Calculated properties

orthorhombic GePtSr2 (Amm2), species: Ag Cu Ir Ni Pd Rh Zn / r2SCAN+rVV10 / energy given off on taking up solid Zn: 0.59 eV per Zn atom / mass that the first step takes up as Zn: 3.7 %